First-principles data

At the MACE-MPA-0 (machine-learned potential) level, Ca2TeF2 [P-3m1] (-1.5% biaxial strain in the (11-20) plane) shows an energy relative to the unstrained cell of 2.796 meV/atom and a mean in-plane stress, positive in tension of -1.445 GPa.

According to PET-OMat-S+D3(BJ) (machine-learned potential), zinc-blende BeSe (-2% (111) biaxial strain) has an energy relative to the unstrained cell of 8.498 meV/atom and a mean in-plane stress, positive in tension of -4.226 GPa.

According to MACE-MPA-0 (machine-learned potential), CaAs [#189] (-0.5% strain applied along the [0001] axis) has an energy relative to the unstrained cell of 0.184 meV/atom and a uniaxial stress, positive in tension of -0.455 GPa.

At the EAM (force field) level, CoPtCu5 [#160] ((0001) plane strained biaxially by +2.4%, remaining dimensions unchanged) shows an energy relative to the unstrained cell of 12.84 meV/atom and a mean in-plane stress, positive in tension of 6.612 GPa.

According to PET-OMAD-S (machine-learned potential), a sheet of Ge2S3Te (+1.6% biaxial strain in its plane) has an energy relative to the unstrained cell of 5.551 meV/atom and a mean in-plane stress, positive in tension of 1.549 N/m.

According to r2SCAN+D3(BJ), HfSn4Se10 [P-3m1] (-4.5% uniaxial strain along [1-100]) has an energy relative to the unstrained cell of 18.67 meV/atom and a uniaxial stress, positive in tension of -5.063 GPa.

According to r2SCAN, TaV5Rh2 [#115] (-1% (001) biaxial strain) has an energy relative to the unstrained cell of 4.632 meV/atom and a mean in-plane stress, positive in tension of -5.153 GPa.

According to PBEsol, Ir2Rh4Al3Ga3 [#47] (+2.4% strain applied along the [100] axis) has an energy relative to the unstrained cell of 2.978 meV/atom and a uniaxial stress, positive in tension of 2.330 GPa.

At the r2SCAN level, HT-TiPtGe [Pnma] (+4.5% shear strain between [001] and [100]) shows an energy relative to the unstrained cell of 8.766 meV/atom and a shear stress of 3.975 GPa.

According to PET-OMAD-S (machine-learned potential), Rh3ReAs4 [#6] (-2% (001) biaxial strain) has an energy relative to the unstrained cell of 10.01 meV/atom and a mean in-plane stress, positive in tension of -5.116 GPa.

According to HSE06, B2 FeSi (+1.5% (111) biaxial strain) has an energy relative to the unstrained cell of 4.996 meV/atom and a mean in-plane stress, positive in tension of 5.335 GPa.

At the CHGNet 0.3.0 (machine-learned potential) level, a two-dimensional crystal of Ga4TeSeS2 (uniaxially strained by +1.5% along a shortest lattice vector) shows an energy relative to the unstrained cell of 0.563 meV/atom and a uniaxial stress, positive in tension of 0.361 N/m.

According to PET-OMat-S (machine-learned potential), Sn3Ge12Pb [#156] (+1% strain applied along the [11-20] axis) has an energy relative to the unstrained cell of 0.523 meV/atom and a uniaxial stress, positive in tension of 0.665 GPa.

At the r2SCAN level, Ti3MoAl2 [#164] (+1.5% strain applied along the [0001] axis) shows an energy relative to the unstrained cell of 2.526 meV/atom and a uniaxial stress, positive in tension of 3.666 GPa.

According to PET-OMat-S (machine-learned potential), W [#227] (+2.25% (001) biaxial strain) has an energy relative to the unstrained cell of 12.72 meV/atom and a mean in-plane stress, positive in tension of 5.418 GPa.

At the vdW-DF3-opt1 level, vacancy-ordered double perovskite Cs2PtCl6 [Fm-3m] (+1.6% uniaxial strain along [110], other dimensions held) shows an energy relative to the unstrained cell of 0.396 meV/atom and a uniaxial stress, positive in tension of 0.446 GPa.